First-principles data

Within MACE-MPA-0 (machine-learned potential), the magnesium cadmium zinc oxide Mg3CdZn2O6 in #156 is found to have a bulk modulus of 154 GPa.
Within PET-OMat-S (machine-learned potential), Ni3PdGeSi3 in Pm is found to have a bulk modulus of 148 GPa.
Within SevenNet-0 (machine-learned potential), K2O6BrCl in R3m is found to have a bulk modulus of 13 GPa.
Within PBEsol, the Li-Ag-Cd compound Li2AgCd in #216 is found to have a bulk modulus of 49 GPa.
the yttrium scandium indium nitride Y2ScInN4 in #8 was studied in PET-MAD-S 1.6 (machine-learned potential), where its bulk modulus equals 168 GPa.
Within MACE-MPA-0 (machine-learned potential), the palladium nickel silicide PdNiSi2 in #31 is found to have a bulk modulus of 159 GPa.
Within LDA, In2AlPAs2 in #8 is found to have a bulk modulus of 70 GPa.
SnSi2C3 in #44 was studied in PET-MAD-S 1.6 (machine-learned potential), where its bulk modulus equals 188 GPa.
Within PBE, K8SeS3 in Pm-3m is found to have a bulk modulus of 18 GPa.
Within MEAM (force field), the Co-Cu compound CoCu in #194 is found to have a bulk modulus of 197 GPa.
the Ni-Cu-Al compound NiCuAl3 in #164 was studied in EAM (force field), where its bulk modulus equals 87 GPa.
SnCa2ZnHf4O12 in #71 was studied in SevenNet-l3i5 (machine-learned potential), where its bulk modulus equals 169 GPa.
Zn5S3SeTe in #44 was studied in PET-OMAD-S+D3(BJ) (machine-learned potential), where its bulk modulus equals 73 GPa.
Within PET-OMAD-S (machine-learned potential), ZnSiSb2 in #160 is found to have a bulk modulus of 52 GPa.
Within PET-OMAD-S (machine-learned potential), Ga4AsN3 in P-43m is found to have a bulk modulus of 132 GPa.
GeSb2Se2Te2 in #166 was studied in PBEsol, where its bulk modulus equals 57 GPa.
the Mn-Co-Pt-Ni compound MnCoPtNi in #74 was studied in SevenNet-0 (machine-learned potential), where its bulk modulus equals 159 GPa.
Within PET-MAD-S 1.6 (machine-learned potential), AlGa2PAs2 in #1 is found to have a bulk modulus of 70 GPa.
Within PET-OMAD-S+D3(BJ) (machine-learned potential), Sb2STe2 in #160 is found to have a bulk modulus of 49 GPa.
BeZn3S3Se in #160 was studied in PET-MAD-S 1.6 (machine-learned potential), where its bulk modulus equals 75 GPa.
Within PET-OMat-S (machine-learned potential), the lithium iron nitride LiFeN in #186 is found to have a bulk modulus of 75 GPa.
Within GFN1-xTB (tight binding), Al3GaAs4 in P-43m is found to have a bulk modulus of 65 GPa.
Within PBEsol, the hafnium tungsten oxide HfWO4 in #4 is found to have a bulk modulus of 258 GPa.
the Y-Pt-Cd compound YPtCd in #107 was studied in PET-OMat-S (machine-learned potential), where its bulk modulus equals 84 GPa.